crystal & space group & system & method & remark & result \\
\hline
GeSi7 & R-3m & Sb substituting for Si (next to 6 Si), 1 in 28 & GFN1-xTB (tight binding) & - & density of electronic states g(E) within roughly 0.4 eV on either side of the Fermi level 0.704 states/eV per atom \\
ZnPbSe2 & P4/mmm & - & EV93 & - & density of electronic states g(E) within roughly 0.4 eV on either side of the Fermi level 0.210 states/eV per atom \\
CdSn2Te3 & I4/mmm & Bi at the Sn position, 1 in 10 & r²SCAN & - & density of electronic states g(E) within roughly 0.4 eV on either side of the Fermi level 0.180 states/eV per atom \\
A15 Nb3Ir & - & Lu at the Ir position, 25% Lu & r2SCAN+D3(BJ)-ATM+SOC & - & density of electronic states g(E) within roughly 0.4 eV on either side of the Fermi level 0.813 states/eV per atom \\
Sr2CaInN & P4/mmm & La substituting for Sr, 1 in 16 & r2SCAN+SOC & - & density of electronic states g(E) within roughly 0.4 eV on either side of the Fermi level 0.759 states/eV per atom \\
Ti8C4O3 & C2/m & neutral C interstitial, 30-atom cell & HISS & - & density of electronic states g(E) within roughly 0.4 eV on either side of the Fermi level 0.260 states/eV per atom \\
Ta8Nb & I4/mmm & neutral antisite Nb on the Ta sublattice (next to 8 Ta), 27-atom cell & HSE06 & - & density of electronic states g(E) within roughly 0.4 eV on either side of the Fermi level 1.107 states/eV per atom \\
CrFe5Pd2 & I4/mmm & - & vdW-DF2 & doubtful & density of electronic states g(E) within roughly 0.4 eV on either side of the Fermi level 1.083 states/eV per atom; spin polarisation near the Fermi level -14.03 %; largest local magnetic moment (spin contribution) 1.898 μB \\
YLuLa6O2 & Pmma & - & HSE12s & - & density of electronic states g(E) within roughly 0.4 eV on either side of the Fermi level 0.768 states/eV per atom \\
BaInP & P4/nmm & - & PBEsol & - & density of electronic states g(E) within roughly 0.4 eV on either side of the Fermi level 0.343 states/eV per atom; G_Hill 18.37 GPa; VRH Young's modulus 46.82 GPa; elastic stiffness c11 60.83 GPa; elastic stiffness c12 31.48 GPa; elastic stiffness c13 9.03 GPa \\
TiAu2 & I4/mmm & Mg substituting for Au, 25% Mg & PBEsol & doubtful: the cells may differ in a second way, such as a distortion that only some of them made, so their differences needn't come from the stated change & density of electronic states g(E) within roughly 0.4 eV on either side of the Fermi level 0.810 states/eV per atom; spin polarisation near the Fermi level 22.92 %; net magnetic moment of the simulation cell (spin only) 1.555 μB; largest local magnetic moment (spin contribution) 0.777 μB \\
Ag3Ga2Al6 & R-3m & Si at the Al position (next to 9 Al and 3 Ga), 1 in 24 & BEEF-vdW & - & density of electronic states g(E) within roughly 0.4 eV on either side of the Fermi level 0.344 states/eV per atom \\
Sc3TaNb2C6 & C2/m & - & PBEsol & - & density of electronic states g(E) within roughly 0.4 eV on either side of the Fermi level 0.170 states/eV per atom \\
NbRh5Si & P4/mmm & neutral antisite Si on the Rh sublattice (11-fold site), 28-atom cell & HSE06 & - & density of electronic states g(E) within roughly 0.4 eV on either side of the Fermi level 0.479 states/eV per atom \\
Pt4Cu3 & I4/mmm & Ir at the Pt position (site 1 of 2), 1 in 20 & r²SCAN & - & density of electronic states g(E) within roughly 0.4 eV on either side of the Fermi level 0.896 states/eV per atom \\
Mg2FeCo3 & R-3m & Zn substituting for Co, 1 in 12 & r²SCAN & - & density of electronic states g(E) within roughly 0.4 eV on either side of the Fermi level 0.645 states/eV per atom; spin polarisation near the Fermi level -47.94 %; largest local magnetic moment (spin contribution) 2.710 μB \\
PtNiPb2O6 & R3 & neutral O vacancy (site 2 of 2), 40-atom cell & PBEsol & not the ground state & density of electronic states g(E) within roughly 0.4 eV on either side of the Fermi level 0.464 states/eV per atom; spin polarisation near the Fermi level -1.25 %; net magnetic moment of the simulation cell (spin only) 5.488 μB; largest local magnetic moment (spin contribution) 1.294 μB \\
Pt2AgAuGa4 & Pm & - & WC & - & density of electronic states g(E) within roughly 0.4 eV on either side of the Fermi level 0.274 states/eV per atom \\
C40 TiSi2 & P6222 & Ta at the Ti position, 11.1% Ta & r²SCAN & - & density of electronic states g(E) within roughly 0.4 eV on either side of the Fermi level 0.354 states/eV per atom \\
Sc6SbAs3S2 & P-1 & neutral interstitial N, 36-atom cell & PBEsol & - & density of electronic states g(E) within roughly 0.4 eV on either side of the Fermi level 0.308 states/eV per atom \\
GaVCGe & - & sheet & WC & - & density of electronic states g(E) within roughly 0.4 eV on either side of the Fermi level 0.561 states/eV per atom \\
Sc4Si3Ge & Cm & - & rMS-RPBEl & - & density of electronic states g(E) within roughly 0.4 eV on either side of the Fermi level 0.497 states/eV per atom \\
TaNb & R-3m & - & r²SCAN & - & density of electronic states g(E) within roughly 0.4 eV on either side of the Fermi level 0.882 states/eV per atom \\
1T-ZrTe2 & P-3m1 & Rh substituting for Zr, 1 in 9 & r2SCAN+D3(BJ) & - & density of electronic states g(E) within roughly 0.4 eV on either side of the Fermi level 0.243 states/eV per atom \\